Computed values

MACE-MPA-0 (machine-learned potential) run on HfNi2Si4Ti3 (space group Amm2) finished: bulk modulus B_0 = 162 GPa
HSE06 hybrid DFT run on Cd2CuGaSe4 (space group Pmn21) finished: volume per atom = 25.5 Å³ per atom
r2SCAN meta-GGA run on gamma-TeO2 (space group P212121), Se substituting for O (next to 1 Te), 1 in 16 finished: substitution energy = 2.43 eV
DFT (PBEsol) run on Co5Fe6Ni (10-10) (space group P-3m1), 3.4 Å thick layer finished: magnetic moment = 2.19 μ_B/atom
HSE06 hybrid DFT run on Ga3OZr5 (space group P63/mcm), Hf_Zr (17-fold site), 1-in-20 replacement (remark: doubtful: it includes the strain energy of another functional's geometry) finished: substitution energy = 0.26 eV
r2SCAN meta-GGA run on AlCaCu2 (space group R-3m) finished: volume per atom = 19.3 Å³ per atom
r2SCAN+D3(BJ)-ATM run on Ba3ScTi2O9 (space group P-3m1), neutral Ba vacancy (site 1 of 2), 30-atom cell, from the pure elements (remark: doubtful) finished: ΔE_f = 9.83 eV
BLYP run on Ge2IrMo2Ni (001) (space group P-4m2), 18.9 Å thick layer finished: D(E) averaged from about 0.2 eV below to about 0.2 eV above E_F = 1.007 states/eV per atom, spin polarization ratio near the Fermi energy = 5.61 %, largest local magnetic moment (spin contribution) = 0.768 Bohr magnetons
EAM (force field) run on CuPt5W4 (101) (space group P4/mmm), 10.8 Å thick layer finished: γ_surf = 2.46 J m-2
PET-OMat-S (machine-learned potential) run on HfIr4Sb4Zr3 (space group P-42m) finished: volume per atom = 21.9 Å³ per atom
MS-B86bl run on In2NNi6 (space group P4/mmm), neutral v_Ni (12-fold site), 36-atom supercell, referenced to the pure elements (remark: doubtful: it includes the strain energy of another functional's geometry) finished: ΔE_f = 0.70 eV
DFT (PBEsol) run on SrCa2Ga2 (space group I4/mmm) finished: ΔH_f = -0.30 eV atom⁻¹